[PBEsol] Na3AlAs2 (space group Ibam, orthorhombic), neutral Al vacancy defect, 48-atom supercell, referenced to the pure elements (remark: doubtful): defect formation energy = 3.6 eV
[PBEsol] Ir2NiGe4, (001) surface slab, ~11 Å thick, indexed on the ordered crystal's axes, outermost Ir replaced by Ru: density of states within about 0.2 eV of the Fermi level = 0.618 states/eV per atom